Simulation summary

* InSn (P6$_{3}$/mmc): WC (remark: doubtful) avg. Fermi velocity v$_{F}$ 10.79 10⁵ m/s
* beta1-trinickel silicide: LDA avg. Fermi velocity v$_{F}$ 1.713 10⁵ m/s, VRH shear modulus G 123.2 GPa, E$_{VRH}$ 318.7 GPa, C$_{11}$ 375.8 GPa, C$_{12}$ 198.3 GPa, C$_{44}$ 153.4 GPa; vs lab value: Young's modulus = 139.3 GPa
* ordered Hg$_{0.5}$Zn$_{0.5}$ (P4/mmm): LDA (remark: doubtful) avg. Fermi velocity v$_{F}$ 13.83 10⁵ m/s
* B2 lithium auride: r²SCAN (remark: doubtful) avg. Fermi velocity v$_{F}$ 9.754 10⁵ m/s
* β-LiAg (Pm$\bar{3}$m): GGA-PBE (remark: doubtful) avg. Fermi velocity v$_{F}$ 9.940 10⁵ m/s
* CrB-type calcium monosilicide: r²SCAN (remark: doubtful) avg. Fermi velocity v$_{F}$ 3.679 10⁵ m/s
* CaGe2 (Cmmm): revTPSS (remark: doubtful) avg. Fermi velocity v$_{F}$ 7.716 10⁵ m/s
* NiAgPt2 (P4/mmm), on the lattice of NiAgCu2: LDA (remark: doubtful) avg. Fermi velocity v$_{F}$ 3.384 10⁵ m/s
* WC-type vanadium(III) nitride: PW91 avg. Fermi velocity v$_{F}$ 2.425 10⁵ m/s
* AgSn (R$\bar{3}$m): GGA-PBEsol (remark: doubtful) avg. Fermi velocity v$_{F}$ 12.47 10⁵ m/s
* gold diantimonide (Fm$\bar{3}$m): GGA-PBE avg. Fermi velocity v$_{F}$ 11.11 10⁵ m/s, C$_{11}$ 86.32 GPa, C$_{12}$ 64.48 GPa, C$_{44}$ -3.23 GPa
* ZrTiGe2 (R-3m), -1.6% uniaxial strain along [0001]: revTPSS (remark: doubtful) avg. Fermi velocity v$_{F}$ 4.129 10⁵ m/s
* hexagonal close-packed elemental magnesium, at 3 GPa: GGA-PBE avg. Fermi velocity v$_{F}$ 10.11 10⁵ m/s
* CsCl-type HfCo: MS2 (remark: not the ground state) avg. Fermi velocity v$_{F}$ 5.486 10⁵ m/s, near-E$_{F}$ spin polarization 60.22 %
* TeSe$_{3}$ (P4/mmm): LDA avg. Fermi velocity v$_{F}$ 12.83 10⁵ m/s
* Sn$_{3}$Sb (Pmmm): AM05 (remark: doubtful) avg. Fermi velocity v$_{F}$ 9.281 10⁵ m/s